First-principles data

solution-phase equilibrium [La(C<sub>2</sub>H<sub>7</sub>O<sub>7</sub>P<sub>2</sub>)(H<sub>2</sub>O)<sub>7</sub>]²⁺ ⇌ [La(C<sub>2</sub>H<sub>6</sub>O<sub>7</sub>P<sub>2</sub>)(H<sub>2</sub>O)<sub>6</sub>]⁺ + H⁺ + H<sub>2</sub>O (solvent: water), ligand, in any protonation state: 1-hydroxyethane-1,1-diphosphonate
functional: PBE0-D3(BJ)/SMD//B3LYP-D4 with no outer waters and a literature proton hydration energy
remark: the same calculation in ωB97M-V/SMD missed its lab check; the method's mean absolute error on like measurements is 4.1 log units
pKa at 25 °C: 0.2